First-principles data

When Pt(111) (ε = −2%) is calculated with RPBE, the d-band centre (εd) is -2.21 eV, the lowest second-layer exchange energy is 0.00 eV and the OH adsorption energy relative to the scaling line is 0.21 eV. We ran HSE (33% exact exchange) defect energies in mass action on 510 °C-grown SnSe + 35% SnS alloy (anion share 1, Na dopant at 10^19.86 atoms/cm³) and found that its log₁₀ of the valence-band hole concentration in cm⁻³ is 19.86, its log10 of the compensating charge density in e/cm³ is 16.45, its log₁₀ of the solute saturation concentration in cm⁻³ is 19.70 and its thermodynamic supersaturation is 0.0567 eV. When Rh2LaBaSi2 in P4mm, No. 99 is calculated with r²SCAN+rVV10, the atomic volume is 25.1 Å^3/atom. We ran PBEsol on Mo2AlB2 in P4/mbm and found that its formation energy from the elements is -0.51 eV per atom. We ran r²SCAN on Fe5Sb4 in Imm2 and found that its calculated band gap is 0.00 eV. We ran r²SCAN on CuBSeS in I212121, No. 24 and found that its net magnetization is 0.00 Bohr magnetons per atom. When the (0001) Li2Na3RbSb2 surface in R-3m, No. 166 (alternative termination) is calculated with r²SCAN+rVV10 (remark: may be polar), the surface energy is 0.51 J/m^2. When the 4H polytype of SiC containing 10^20.2 Al dopant atoms/cm³ after 2200 °C growth in a 10^−1 bar hydrogen ambient with anion share 1 followed by annealing at 1200 °C is calculated with our DFT code (r²SCAN) (remark: hydrogen from H2 or its compound with the anion, whichever gives it the lower chemical potential), the log₁₀ of the valence-band hole concentration in cm⁻³ is 19.77, the EA − EV is 0.160 eV and the thermodynamic supersaturation is -0.480 eV. We ran r²SCAN on Ir2ZrSi2 in I4/mmm, No. 139 and found that its net magnetization is 0.00 Bohr magnetons per atom. We ran VASP (PBEsol) on a sample of ZnTe grown at 700 °C (anion share 0.5) with 10^17.5 Sb and 10^17.5 S dopant atoms per cubic centimeter (remark: an upper limit) and found that its log10 of the compensating charge density in e/cm³ is 12. We ran HSE06 on Sr2SnP2 in Pnma and found that its calculated min. direct gap is 1.39 eV. We ran PBE on the (110) surface of La3Ac in Pm-3m and found that its surface energy is 0.73 J/m^2. When AlGaS3 in C2/m, No. 12 is calculated with r²SCAN+D4, the net magnetization is 0.00 Bohr magnetons per atom. We ran r²SCAN+U on CeBaO3 in Pnma, No. 62 and found that its theoretical density is 6.30 g/cm^3 and its energy relative to competing phases is -37 meV per atom. Measurements on it find a density of 6.355 g/cm³ (perovskite type, X-ray cell volume). When WS2 grown at 900 °C (anion share 0) with Nb at a doping level of 10^17 cm⁻³ is calculated with our DFT code (r²SCAN) (remark: in holes, at the solubility limit), the common logarithm of the doping limit per cubic centimetre is 20.15. We ran PBEsol on NbPt5Si in P4/mmm and found that its atomic volume is 15.3 Å^3/atom. When the (110) PtNb4SiSb2 surface in I4/mcm, No. 140 is calculated with r²SCAN, the surface energy is 1.03 J/m^2. We ran r²SCAN on YTmBC2 in I4mm, No. 107 and found that its atomic volume is 14.1 Å^3/atom. We ran HSE06, with the vacuum from r²SCAN+rVV10 on the (0001) Ca3O4H2 surface in R-3m, No. 166 and found that its ionization potential from the HSE06 hybrid functional is 5.05 eV and its electron affinity (EA) from the HSE06 hybrid functional is -0.88 eV. When Zr3Hg in Pm-3m is calculated with PBEsol, the net magnetization is 0.00 Bohr magnetons per atom. When the NV⁻ center in diamond with three Si atoms at cap sites under (−0.1, −0.1, 0)% strain is calculated with VASP (PBE), the D_ZFS is 2570 MHz, the transverse zero-field splitting E is 1.43 MHz, the C-13 Fermi contact constant AFC at C1 is 82.2 MHz and the ¹³C anisotropic hyperfine parameter b (C1 site) is 26.4 MHz. When NiYLu in Pnma, No. 62 is calculated with r²SCAN, the atomic volume is 22.4 Å^3/atom. When Si: silicon with 1 Cu and 2 H added, and 1 Si removed, in charge state −1, structure eef94e is calculated with our DFT code (PBEsol), the total energy change from the initial state is -1.97 eV. We ran r²SCAN on BeNi in Pm-3m, No. 221 and found that its theoretical density is 6.48 g/cm^3, its energy relative to competing phases is -81 meV per atom and its cohesive energy per atom is 4.69 eV per atom. When BeNi (Pm-3m) is measured, the density is 6.252 g/cm³ (X-ray density).